DFT results

| compound | space group | system | experimental value | functional | remark | surface energy [J/m²] |
|---|---|---|---|---|---|---|
| Cs2CuNbSe4 | Fddd | (100) surface, 5.7 Å film | - | MACE-MPA-0 (machine-learned potential) | - | 0.6 |
| orthorhombic Al1 In2 N5 Sc2 (010) surface | Imm2 | t_film = 9.2 Å | - | LDA | doubtful: it includes the strain energy of another functional's geometry | 1.2 |
| trigonal lanthanum yttrium oxide (11-20) surface | P3m1 | t_film = 7.6 Å | - | PBE | doubtful: it includes the strain energy of another functional's geometry | 1.0 |
| orthorhombic Ge1 Pt2 Si1 (100) surface | Pmma | t_film = 4.9 Å | - | PET-MAD-S 1.6 (machine-learned potential) | - | 0.7 |
| cubic Ag1 Ba2 Sb1 (110) surface | Fm-3m | t_film = 11.8 Å | - | PBE+D3(BJ) | - | 0.7 |
| KCO2 | Pbam | (010) surface, 11.1 Å film | - | PBE | - | 1.4 |
| orthorhombic Ag1 Au4 (001) surface | Immm | t_film = 14.7 Å | - | PBE | - | 0.9 |
| rhombohedral Al5 Ni2 (11-20) surface | R-3m | t_film = 7.0 Å | - | LDA | - | 1.5 |
| wurtzite ZnO | P63mc | (10-10) surface, 5.6 Å film | - | PBE+U | doubtful: it includes the strain energy of another functional's geometry | 0.9 |
| rhombohedral Ga2 Li3 (0001) surface | R-3m | t_film = 4.6 Å | - | PBEsol | - | 0.8 |
| gallium antimonide (110) surface | - | t_film = 12.8 Å | - | WC | doubtful: it includes the strain energy of another functional's geometry | 0.6 |
| HfZr2N3 | P-3m1 | (10-10) surface, 5.5 Å film | - | WC | doubtful: it includes the strain energy of another functional's geometry | 3.0 |
| orthorhombic Al3 N2 P1 (110) surface | Cmc21 | t_film = 15.1 Å | - | MACE-MPA-0 (machine-learned potential) | - | 1.2 |
| orthorhombic Ag2 Pd1 Sn1 (100) surface | Pmmn | t_film = 4.7 Å | - | PET-OMAD-S (machine-learned potential) | - | 0.9 |
| rhombohedral Mg1 O2 Zn1 (11-20) surface | R3m | t_film = 4.9 Å | - | SevenNet-0 (machine-learned potential) | - | 1.1 |
| trigonal Cd1 Mg1 S1 Te1 (11-20) surface | P3m1 | t_film = 6.5 Å | - | PET-MAD-S 1.6 (machine-learned potential) | - | 0.3 |
| MnP-type chromium monophosphide (001) surface | Pnma | t_film = 11.8 Å | - | LDA | doubtful: it includes the strain energy of another functional's geometry | 2.9 |
| zinc(II) selenide (110) surface | - | t_film = 10.0 Å | surface energy = 0.6 J/m² ((110) face, fracture energy, fracture experiments) | PET-OMAD-S (machine-learned potential) | - | 0.4 |
| CoP2 | P21/c | (010) surface, 5.5 Å film | - | r2SCAN+rVV10 | - | 1.9 |
| AlGaAs2 | Cm | (010) surface, 17.9 Å film | - | rVV10 | doubtful: it includes the strain energy of another functional's geometry | 0.7 |
| orthorhombic lead metastannate (110) surface | Cmcm | t_film = 9.3 Å | - | PET-OMat-S (machine-learned potential) | - | 0.7 |
| iridium (110) surface | - | t_film = 8.2 Å | - | MEAM (force field) | - | 3.1 |
| HfTiO4 | P21 | (001) surface, 10.2 Å film | - | PBE | doubtful: it includes the strain energy of another functional's geometry | 2.6 |
| monoclinic As3 Nb4 P1 (010) surface | Cm | t_film = 3.4 Å | - | PET-OMAD-S (machine-learned potential) | - | 2.0 |
| Pt2Mo-type VNi2 | Immm | (010) surface, 8.8 Å film | - | LDA | - | 3.6 |
| monoclinic Cu2 In1 La1 O4 (010) surface | C2/m | t_film = 3.6 Å | - | SevenNet-l3i5 (machine-learned potential) | - | 0.5 |
| hexagonal titanium (11-20) surface | P6/mmm | t_film = 11.4 Å | Ti (phase not stated): mean surface energy = 1.69 J/m² (at the melting point) | r²SCAN | doubtful: it includes the strain energy of another functional's geometry | 2.3 |
| rutile GeO2 | P42/mnm | (001) surface, 10.2 Å film | - | SevenNet-l3i5 (machine-learned potential) | - | 1.9 |
| SnSi3C4 | P3m1 | (11-20) surface, 4.8 Å film | - | PBE | doubtful: it includes the strain energy of another functional's geometry | 2.3 |
| GaAlPSb | P3m1 | (11-20) surface, 8.3 Å film | - | r²SCAN | doubtful: it includes the strain energy of another functional's geometry | 0.5 |
| orthorhombic nickel monosilicide (010) surface | Pmmn | t_film = 11.4 Å | - | MACE-MPA-0 (machine-learned potential) | doubtful | 1.7 |
| rhombohedral Ga1 In1 O3 (0001) surface | R-3 | t_film = 14.1 Å | - | PBEsol | - | 1.2 |